First-principles data

PdPTe (space group Pbcn); r²SCAN+rVV10; formation enthalpy -0.33 eV/atom
cubic Ca₃AlO (space group Pm3̄m); r2SCAN; Drude plasma frequency 3.60 eV; Fermi-surface rms average of v_F 4.58 ×10⁵ m/s; product of electrical resistivity ρ and carrier mean free path λ 19.4 ×10⁻¹⁶ Ω m²; degree of transport spin polarisation -31 %
trigonal RbAgMnBr₆ (space group P312); r²SCAN+U+rVV10; J_s 0.12 T
monoclinic NaGeS₂ (space group P2/m); r2SCAN; Bader partial charge averaged over Na sites 0.86 e; Bader partial charge averaged over Ge sites 1.04 e; Bader partial charge averaged over S sites -0.95 e